Calculated properties

HSE06 hybrid DFT gives Sn$_{7}$Co$_{2}$Ca [I4/mmm] a computed band-gap energy of 0.00 eV.

r2SCAN meta-GGA gives Ca$_{3}$SiN$_{3}$ [R-3] (remark: doubtful: two programs disagree under PBEsol) a CBM effective mass of 1.53 m_0.

HSE06+D3 gives C$_{2}$Cl$_{4}$N$_{3}$P [Cmcm] an atomic volume of 20.6 Å3/atom.

r2SCAN meta-GGA gives SnTi$_{2}$Pb$_{3}$O$_{9}$ [Cm] (-4.5% [001] uniaxial strain) a CBM effective mass of 1.44 m_0.

r2SCAN meta-GGA predicts that AlYCO [R-3m] (under uniaxial strain of -2.4% in the [11-20] direction, other dimensions fixed) has a CBM effective mass of 0.38 m_0.

HSEsol predicts that CaTlO6I [P312] (on the lattice of BaTlO6I) has a computed smallest direct gap of 2.922 eV.

PET-OMat-S (machine-learned potential) gives MgMo$_{3}$ [Pm-3n] a longitudinal sound velocity v$_{l}$ (polycrystalline) of 5.013 km/s, a transverse sound velocity v$_{t}$ of the polycrystalline aggregate of 1.741 km/s and a Debye temperature from elastic constants of 234.1 K.

BEEF-vdW predicts that PdCoY$_{2}$C [P4/mmm] has a near-Fermi-level density of states (DOS, window half-width ≈ 0.2 eV) of 0.504 states/eV per atom.